Simulation summary

* TlY3O6 (thallium yttrium oxide) (Ia-3): DFT-HSE06 volume 15 Å³ per atom
* YTaB4 (P6/mmm): DFT-r2SCAN calculated band gap 0.0 eV
* ZrSn2S4 (zirconium tin sulfide) (Pbam): r2SCAN+rVV10 formation energy -1.0 eV per atom
* Nd2Ge2O7 (Fd-3m): DFT-r2SCAN (remark: 4f moments left out) net magnetic moment 0.0 μB per atom